Crystal & Symmetry & Theory & ΔEf [eV/atom] \\
\hline
Zn3Ru & P63/mmc & r2SCAN meta-GGA & -0.13 \\